Computed values

Ni5SiAs (P4/mmm), Ga substituting for As, 1 in 4 by PBEsol => electronic density of states near the Fermi level (within about 0.4 eV) 0.423 states/eV per atom
TaW₆Mo (Cmmm), neutral W monovacancy (V_W) (site 2 of 3), simulation box of 32 atoms by PBEsol => electronic density of states near the Fermi level (within about 0.4 eV) 0.487 states/eV per atom
InSb-IV (Cmcm) by WC => electronic density of states near the Fermi level (within about 0.4 eV) 0.352 states/eV per atom
Zr₃CoRuSn₃ (P6̄2c) by PBEsol => electronic density of states near the Fermi level (within about 0.4 eV) 0.575 states/eV per atom, ΔE_mix vs. P6̄2m Zr₃Co₂Sn₃ and P6̄2m Zr₃Ru₂Sn₃ 6.629 meV atom⁻¹
gamma′-TaCo₃, Ga substituting for Ta (Ga_Ta), sublattice concentration 1/8 by PBEsol => electronic density of states near the Fermi level (within about 0.4 eV) 1.229 states/eV per atom
TiIrSi (P31m), W substituting for Ti (W_Ti), sublattice concentration 1/9 by PBEsol => electronic density of states near the Fermi level (within about 0.4 eV) 0.630 states/eV per atom
Ti₁₀Al₃Sb₃ (P6̄2m), Sn substituting for Sb (Sn_Sb), sublattice concentration 1/6 by r2SCAN => electronic density of states near the Fermi level (within about 0.4 eV) 0.777 states/eV per atom
Ti₅Pd (P2/m) by r2SCAN-L => electronic density of states near the Fermi level (within about 0.4 eV) 1.421 states/eV per atom
Nb₃S₄ (P6₃/m), Fe substituting for Nb (Fe_Nb), sublattice concentration 1/12 by r2SCAN => electronic density of states near the Fermi level (within about 0.4 eV) 0.377 states/eV per atom, spin polarization P close to the Fermi level -0.45 %, total spin magnetic moment of the cell 2.596 μ_B, highest spin moment of any atom 3.027 μ_B
Pd3Au8 (C2/m) by vdW-DF2 => electronic density of states near the Fermi level (within about 0.4 eV) 0.300 states/eV per atom
TaNb₃Mo (P1̄), Bi substituting for Ta (Bi_Ta), sublattice concentration 1/6 by PBEsol => electronic density of states near the Fermi level (within about 0.4 eV) 0.982 states/eV per atom
Sc₄AuAg₂In (R3̄m) by PBEsol => electronic density of states near the Fermi level (within about 0.4 eV) 0.883 states/eV per atom